Simulation summary

## Ge at a Σ = 5 (001) twist boundary in fcc Rh, one solute atom per 0.72 nm²
r2SCAN meta-GGA results
remark: not checked against measurements
segregation energy to the free surface, referenced to a substitutional solute in bulk Rh, without solute migration to another surface site after cleavage (negative favours segregation): -0.99 eV